tetragonal GeZnO2 (P4/nmm) was studied in GGA-PBE, where its DOS within ~0.2 eV of EF equals 0.142 states/eV per atom.
tetragonal FeCoN2 (P-4m2) (+0.8% biaxial strain in the (001) plane) was studied in GGA-PBEsol, where its lattice parameter a equals 2.981 Å, its c lattice constant equals 4.164 Å, its mass density equals 6.409 g cm⁻³, its mean nearest-neighbour (NN) spacing equals 1.811 Å, its smallest first-neighbour distance of iron equals 1.803 Å and its maximum first-shell Fe–neighbour separation r_max equals 1.803 Å.
monoclinic SiGe3O8 (C2) (+2% uniaxial strain along [010]) was studied in GGA-PBEsol, where its mh* (harmonic average over directions) equals 2.768 m_e, its energy difference ΔE with respect to the unstrained lattice equals 0.377 meV per atom and its σ (uniaxial, tension positive) equals 0.704 GPa.
Within HSE06@PBE, tetragonal WO3 (P-42_1m) is found to have a computed lowest direct bandgap of 2.901 eV. In experiments on WO3 (P21/c), the smallest direct gap is 3.5 eV (direct optical gap, photoelectrochemical).
Within r²SCAN, orthorhombic Cd2ZnF2Br4 (Immm) is found to have a mass density of 4.330 g cm⁻³ and a mean nearest-neighbour (NN) spacing of 2.349 Å.
hexagonal GaHgSSe (P-6m2) was studied in r2SCAN+D3(BJ) (remark: doubtful: the gap is so narrow that the bands may be inverted), where its average electron effective mass equals 0.07 m_e.
Within PBE+U, hexagonal V2Sr3BaO9 (P6_3/mmc) is found to have a ΔHf of -2.9 eV/atom.
Within LDA, monoclinic Cd6S3Se2Te (Cm) (-1% uniaxial strain along [100]) (remark: doubtful: the gap is so narrow that the bands may be inverted) is found to have an average electron effective mass of 0.06 m_e.
Within mBJ, monoclinic AlSc5N6 (C2/m) (+2.25% uniaxial strain along [100]) is found to have a computed Eg of 1.1 eV.
Within PET-OMat-S (machine-learned potential), trigonal Zr2NbCN2 (P3m1) (remark: without LO-TO splitting) is found to have a highest optical phonon frequency at Γ of 594 cm⁻¹.
Within LDA, trigonal Mg3S2Se (P-3m1) (+1% biaxial strain in the (11-20) plane) is found to have a static dielectric constant κ of 16.
rhombohedral Ru7W3Ti3 (R3m) was studied in GGA-PBEsol, where its mean atomic volume equals 15 Å3/atom.
orthorhombic Cr4FeMgO8 (Imm2) (+1.5% uniaxial strain along [100]) was studied in GGA-PBE, where its largest local spin magnetic moment μ_spin equals 3.434 Bohr magnetons, its energy difference ΔE with respect to the unstrained lattice equals 1.287 meV per atom and its σ (uniaxial, tension positive) equals 2.889 GPa.
PtNiCu4Ga4 (P4mm) was studied in SevenNet-0 (machine-learned potential), where its mean atomic volume equals 14 Å3/atom.
Within PBE0@PBE, TaNbO5 (P21/m) (+2.4% uniaxial strain along [010]) is found to have a computed lowest direct bandgap of 4.455 eV.
Within GGA-PBE, monoclinic Hf2CaBaO6 (Pm) (remark: doubtful: it includes the strain energy of another functional's geometry) is found to have a ΔHf of -3.2 eV/atom.
rock-salt CsH (Fm-3m) was studied in GW (G0W0@PBE), where its computed lowest direct bandgap equals 4.179 eV. Experimentally, CsH (Fm-3m) has a band gap of 4.4 eV (at zero pressure).
hexagonal MgTl3 (P6_3/mmc) was studied in PET-OMAD-S (machine-learned potential), where its mean atomic volume equals 26 Å3/atom.
Within GGA-PBEsol, trigonal WNbMoC3 (P3m1) is found to have a computed Eg of 0.0 eV.
rock-salt SnTe was studied in rVV10, where its mass density equals 6.055 g cm⁻³. In the lab, SnTe (Fm-3m) shows a density of 6.45 g/cm³ (298 K).
cubic HGaO2 (P2_13) was studied in GGA-PBE, where its E − E(Pmn21) equals 98.93 meV per atom.
rhombohedral Co9WTa2 (R3m) (+1.5% uniaxial strain along [0001], other dimensions held) was studied in GGA-PBE, where its DOS within ~0.4 eV of EF equals 0.966 states/eV per atom.
Within PET-OMat-S (machine-learned potential), rhombohedral LiF2H (R-3m) (-2% biaxial strain in the (0001) plane) is found to have an energy difference ΔE with respect to the unstrained lattice of 2.017 meV per atom and an average in-plane normal stress (+ tensile, − compressive) of -1.934 GPa.
GeSi3C3Sn (P3m1) (at 3 GPa) was studied in GGA-PBEsol, where its mean atomic volume equals 14 Å3/atom.